Computed values

Ga3AlPAs3 (No. 25), -1.5% uniaxial strain parallel to [010] | r2SCAN+D3(BJ) | mean electronic relative permittivity: 10.05 | long-wavelength refractive index (mean over directions): 3.170
Ba4SeTe3 (No. 65), (001) in-plane biaxial strain of -0.8% | N12 | mean electronic relative permittivity: 5.803 | long-wavelength refractive index (mean over directions): 2.409
Fr4Au4Se3S (No. 44), at 1.5 GPa | r2SCAN | mean electronic relative permittivity: 4.609 | long-wavelength refractive index (mean over directions): 2.147
Li2YScSeS3 (No. 6) | EV93 | mean electronic relative permittivity: 6.114 | long-wavelength refractive index (mean over directions): 2.473
Tl2SiSe3 (No. 2) | PBEsol | mean electronic relative permittivity: 9.148 | long-wavelength refractive index (mean over directions): 3.025
CaIn2S3O (No. 8) | r2SCAN+D3(BJ)-ATM | mean electronic relative permittivity: 5.253 | long-wavelength refractive index (mean over directions): 2.292
CsMg4PAs2 (No. 123), under biaxial strain of +2% in the (100) plane, other dimensions fixed | PBEsol (remark: doubtful) | mean electronic relative permittivity: 7.316 | long-wavelength refractive index (mean over directions): 2.705
Al2Te3 (No. 8) | PBEsol (remark: doubtful) | mean electronic relative permittivity: 8.501 | long-wavelength refractive index (mean over directions): 2.916
KLi4NBr2 (No. 166) | r2SCAN+D4 | mean electronic relative permittivity: 3.533 | long-wavelength refractive index (mean over directions): 1.880
SrLuAuS3 (No. 63) | r2SCAN+D4 | mean electronic relative permittivity: 6.444 | long-wavelength refractive index (mean over directions): 2.538
BaZn2O3 (No. 71) | PBEsol | mean electronic relative permittivity: 4.888 | long-wavelength refractive index (mean over directions): 2.211
K2BaMo2O8 (No. 166), +2% uniaxial strain parallel to [1-100] | r2SCAN+D3(BJ)-ATM | mean electronic relative permittivity: 2.924 | long-wavelength refractive index (mean over directions): 1.710